Calculated properties

1. tetragonal MnNiAl₂ (No. 123): PBEsol volume 12.2 Å³/atom
2. cubic LaCu₃O₄ (No. 223), pressurized to 8 GPa: r2SCAN+D3(BJ)-ATM calculated band gap 0.00 eV
3. orthorhombic GaAlO₃ (No. 62): HSE06+BSE reflectance at 589 nm 10.85 %, refractive index at 589 nm 1.983
4. rhombohedral PbZn₄S₃Se₂ (No. 160): vdW-DF-cx calculated smallest direct gap 1.314 eV
5. monoclinic Hf₄Ni₃Au (No. 6): SevenNet-l3i5 (machine-learned potential) (remark: without LO-TO splitting) highest zone-center phonon frequency 194 cm-1
6. orthorhombic BaNb₆O₁₆ (No. 38): r2SCANh calculated band gap 2.91 eV
7. Sr2MnN2O8 (C2/m): MACE-MPA-0 (machine-learned potential) volume 14.3 Å³/atom
8. orthorhombic gallium tantalate (No. 71): PBEsol formation energy -2.44 eV/atom